Computed values

orthorhombic Rb₃AuPb₄ (Pmmn), temperature: 300, doping: 20 / a constant relaxation time in r²SCAN with spin-orbit coupling / Seebeck coefficient with 10²⁰ electrons per cm³ at 300 K from the bands alone -143 μV/K / Seebeck coefficient with 10²⁰ holes per cm³ at 300 K from the bands alone 198 μV/K
monoclinic CaTeO₃ (P2₁) / r²SCAN+rVV10 / net magnetic moment 0.00 μB per atom
rhombohedral KZn₄Sb₃O₁₂ (R3) / DFT-r2SCAN / binding energy of a hydrogen-like donor 52.2 meV / orbital radius of a hydrogen-like donor 14.3 Å / static permittivity that screens a point charge 9.7
rhombohedral Al4C3 (R-3m), (0001) surface, sites: 2 / RPA, on RPBE's structures / adsorption energy of CO in the RPA -0.09 eV
PbTi2O6 (Pbcn) / DFT-r2SCAN / hole self-trapping energy 0.36 eV / depth of the self-trapped hole's level 1.22 eV
cubic Mg₆Bi₂PN (Fm3̄m) / DFT-r2SCAN / net magnetic moment 0.00 μB per atom
Cd4ZnS5 (I-4m2) / DFT-HSE06 / calculated band gap 2.28 eV
rhombohedral Nb₂CBi₂ (R3̄m) / r²SCAN+D4 / net magnetic moment 0.00 μB per atom